At the HISS level, rhombohedral HgIn₄Sb₄S (R3m) shows a calculated band gap of 0.44 eV.
In experiments on SiC (4H, P63mc), the band gap is 3.23 eV (approximate). According to OFR2, 10H-SiC (P3m1) has a calculated band gap of 2.03 eV.
In experiments on Si0.5Ge0.5 (alloy, amorphous), the optical gap is 1.45 eV (film, hydrogenated a-Si,Ge:H, about 50 at.% Ge, glow discharge, Tauc plot). At the r²SCANh level, zinc-blende SiGe (external pressure of 3 GPa) shows a calculated band gap of 1.15 eV.
At the GLLB-SC level, cubic Be₃HgTe₄ (P-43m) (-3% (110) biaxial strain) shows a calculated band gap of 1.30 eV.